Task: estimate the revTPSS result for ZrTa₂N₃ (Ima2) (remark: doubtful: it includes the strain energy of another functional's geometry).
Answer: E_form -1.35 eV per atom